Formula	Space group	Theory	Result	experiment
CdCl2-type cobaltous chloride	-	r²SCAN+rVV10	sliding barrier ΔE_slide 1.06 meV/Å²; barrier height for layer gliding (at the higher-barrier gap where there are two) 1.06 meV/Å²	-
cobalt(III) oxide hydroxide	Pmn2₁	r²SCAN+U	compression modulus 228 GPa	-
calcium carbonate	Cmcm	r²SCAN	enthalpy of formation -2.41 eV atom⁻¹	CaCO3 (calcite, R-3c): formation enthalpy -1206.9 kJ/mol (298 K)
Mo₂Cs₃Br₉	R3m	r²SCAN+rVV10	maximum local moment m_max 1.91 Bohr magnetons; saturation magnetization 0.00 T	-